The (010) face of BrClCs2O6 in Cm (6.4 Å film) was studied in HSE06@PBE, where its ionisation energy equals 7.45 eV.

Within rev-vdW-DF2, the (111) surface of C in Fd-3m (4.1 Å film, hydrogen-capped) is found to have an ionisation energy of 4.37 eV.